Simulation summary

formula, space group, case, theory, remark, critical defect concentration for a 10% drop in κ_L at room temperature [cm^-3], critical defect concentration for a 50% drop in κ_L at room temperature [cm^-3]
diamond-cubic Ge, -, "cobalt at a substitutional site (Co_{Ge}), neutral, 1 unpaired electron", PBEsol (partly with r2SCAN force constants) + T-matrix and Boltzmann transport, "the same calculation in r2SCAN missed its lab check; leaves out scattering by the defect's spin or reorientation; from a small supercell, whose images affect the defect strongly; the host's gap nearly or wholly closes in this functional; sensitive to a small gap between the defect's levels", 9.3e+18, 1.8e+20
3C-SiC, -, "yttrium substitutional on silicon (Y_{Si}), charge +1, 2 unpaired electrons, no free-carrier scattering", PBEsol (partly with r2SCAN force constants) + T-matrix and Boltzmann transport, "the same calculation in r2SCAN missed its lab check on dopants that give free carriers; the defect's scattering is probably a little low; leaves out scattering by the defect's spin or reorientation; may not be converged in the phonon mesh; from a small supercell, whose images affect the defect strongly", 1.5e+18, 3.4e+19
zinc-blende Ge0.5Si0.5, "F-43m, no. 216", "tungsten substitutional on germanium (W_{Ge}), ordered model, charge -2, no free-carrier scattering", HSE06 (partly with r2SCAN force constants) + T-matrix and Boltzmann transport, "the same calculation in r2SCAN missed its lab check on dopants that give free carriers; from a small supercell, whose images affect the defect strongly; the real, disordered material conducts heat much less well", 1.8e+18, 3.4e+19